First-principles data

Ce3Nd2O9 (space group I-4m2, No. 119) by r²SCAN → largest eigenvalue of κ_lat (r2SCAN, phonon BTE, T = 300 K) 7.23 W/(m·K), Λ at κ_cum/κL = 0.5 (r2SCAN phonon BTE, 300 K) 24.8 nm, mean κ_lat at 300 K with no phonon–isotope scattering (r2SCAN phonon BTE) 6.10 W/(m·K), relative weight of four-phonon processes in the scattering of heat-conducting phonons at 300 K (r2SCAN Boltzmann transport) 5 %
orthorhombic perovskite sodium tantalate (space group Pnma, No. 62), temperature: 300 by r²SCAN → largest eigenvalue of κ_lat (r2SCAN, phonon BTE, T = 300 K) 4.62 W/(m·K), mean κ_lat at 300 K with no phonon–isotope scattering (r2SCAN phonon BTE) 4.42 W/(m·K), relative weight of four-phonon processes in the scattering of heat-conducting phonons at 300 K (r2SCAN Boltzmann transport) 15 %, Λ at κ_cum/κL = 0.5 (r2SCAN phonon BTE, 300 K) 7.2 nm
scheelite-type KTcO4 (space group I41/a), temperature: 300 by r²SCAN → largest eigenvalue of κ_lat (r2SCAN, phonon BTE, T = 300 K) 0.92 W/(m·K), mean κ_lat at 300 K with no phonon–isotope scattering (r2SCAN phonon BTE) 0.92 W/(m·K), relative weight of four-phonon processes in the scattering of heat-conducting phonons at 300 K (r2SCAN Boltzmann transport) 26 %, Λ at κ_cum/κL = 0.5 (r2SCAN phonon BTE, 300 K) 7.2 nm
Be2HfF8 (space group I-4, No. 82), temperature: 300 by r²SCAN → largest eigenvalue of κ_lat (r2SCAN, phonon BTE, T = 300 K) 8.30 W/(m·K), mean κ_lat at 300 K with no phonon–isotope scattering (r2SCAN phonon BTE) 7.74 W/(m·K), relative weight of four-phonon processes in the scattering of heat-conducting phonons at 300 K (r2SCAN Boltzmann transport) 5 %, Λ at κ_cum/κL = 0.5 (r2SCAN phonon BTE, 300 K) 60.4 nm